When Ga2BAs3 (P42/mnm) is calculated with DFT-HSE06, the theoretical least direct gap is 1.40 eV and the theoretical band gap with spin-orbit coupling is 0.99 eV.
We ran DFT-HSE06 on In1 N1 Nd1 Sb1 (P6<sub>3</sub>mc, hexagonal) (remark: 4f levels left out) and found that its theoretical least direct gap is 1.45 eV and its theoretical band gap with spin-orbit coupling is 0.88 eV.